| compound | system | theory | remark | Ead (negative values indicate attraction to the surface) [eV] |
|---|---|---|---|---|
| N2O adsorbed on α-cristobalite SiO2(101) with 2.4 OSiMe3 and 2.4 OH per nm² | coverage 0.61 per nm², intact | HSE06-D3//r²SCAN+rVV10 | not checked against measurements; one of several forms of this termination; at best metastable, as a reacted form is lower in r2SCAN+rVV10 | -0.33 |